First-principles data

| Compound | Symmetry | System | Method | Remark | Result |
|---|---|---|---|---|---|
| BaSn₂Te₃ | Pmc2₁, No. 26 | (110) surface plane, 4.1 Å film | DFT-HSE06 | - | computed electronic band gap 1.78 eV |
| MnCuSn₂S₆ | Pm, No. 6 | - | rMS-RPBEl | doubtful: it includes the strain energy of another functional's geometry | formation energy per atom -0.24 eV/atom |
| ordered PdAl₀.₉₃₇₅Ga₀.₀₆₂₅ | Fm-3m, No. 225 | - | DFT-r2SCAN | - | near-Fermi-level density of states (DOS, window half-width ≈ 0.4 eV) 0.322 states/eV per atom |
| TaNb₇As₃P₅ | C2, No. 5 | neutral vacant phosphorus site (VP) (site 1 of 3), 32-atom cell, from the pure elements | DFT-HSE06 | doubtful: it includes the strain energy of another functional's geometry | defect formation enthalpy ΔHf 4.91 eV |